Calculated properties

crystal; system; theory; remark; result
amorphous SiO2 with 4.1 OH per nm²; Ta atom (bonded to 5 F, and to O of the surface) of intact adsorbed TaF5, coverage 0.69 per nm²; PBEsol ΔSCF on r2SCAN+rVV10 geometries; "not checked against measurements; one small patch, and a learned potential made the glass; the surface is metastable, as it has a lower form; less sure for a transition metal in a compound"; core-level Ta 4f7/2 binding-energy shift (relative to Ta bonded to 5 F in gaseous TaF5) -1.48 eV
clean c-TaN(100) with a distorted structure; "surface Ta atom (bonded to 3 N, and to N of the adsorbate; level with the adsorbate-free surface's top heavy atom) beside reacted NF3 (split into N (on Ta) and 3 × F (on Ta)), θ = 0.65 nm⁻²"; r2SCAN ΔSCF on r2SCAN+rVV10 geometries; "its lab check passed, but had no case like this; the thin slab distorts; the surface is metastable, as it has a lower form; the slab is probably too thin, so it may be 0.4 eV off; other products may be lower"; "core-level Ta 4f7/2 binding-energy shift (relative to the substrate's own line) -0.31 eV; initial-state part of the Ta 4f7/2 shift (relative to the substrate's own line) -0.61 eV; final-state (screening) part of the Ta 4f7/2 shift (relative to the substrate's own line) 0.30 eV"
Ru(0001), with a quarter layer of O in hcp hollows (2×2); Ta atom (bonded to 5 N) of intact adsorbed Ta(NMe2)5, coverage 0.99 per nm²; r2SCAN ΔSCF on r2SCAN+rVV10 geometries; "not checked against measurements; less sure for a transition metal in a compound"; "core-level Ta 4f7/2 binding-energy shift (relative to Ta bonded to 5 N in gaseous Ta(NMe2)5, after adding the adsorbate-free surface's work function) 0.37 eV; initial-state part of the Ta 4f7/2 shift (relative to Ta bonded to 5 N in gaseous Ta(NMe2)5, after adding the adsorbate-free surface's work function) 1.83 eV; final-state (screening) part of the Ta 4f7/2 shift (relative to Ta bonded to 5 N in gaseous Ta(NMe2)5, after adding the adsorbate-free surface's work function) -1.46 eV"
CoSi2(111) without adsorbates, its outer trilayer consisting of one Co plane between two Si planes; Ta atom (bonded to 5 N) of intact adsorbed Ta(NMe2)5, θ = 0.91 nm⁻²; r2SCAN ΔSCF on r2SCAN+rVV10 geometries; "not checked against measurements; at best metastable, as a reacted form is lower; less sure for a transition metal in a compound"; "core-level Ta 4f7/2 binding-energy shift (relative to Ta bonded to 5 N in gaseous Ta(NMe2)5, after adding the adsorbate-free surface's work function) 0.81 eV; initial-state part of the Ta 4f7/2 shift (relative to Ta bonded to 5 N in gaseous Ta(NMe2)5, after adding the adsorbate-free surface's work function) 2.58 eV; final-state (screening) part of the Ta 4f7/2 shift (relative to Ta bonded to 5 N in gaseous Ta(NMe2)5, after adding the adsorbate-free surface's work function) -1.77 eV"